Calculated properties

Task: estimate the r2SCAN result for Mn substituting for Cu at the metastable form of the Σ5 (310)[001] symmetric tilt grain boundary in θ-CuAl2 (substituting on the most compressed Cu site, one solute atom per 0.91 nm²) (remark: not checked against measurements).
Answer: segregation energy from a substitutional site in bulk CuAl2 (negative if bound) 0.02 eV